With HSE06 hybrid DFT, we obtain for LiAgHgSiS4 [Pc] a calculated smallest direct gap of 2.453 eV.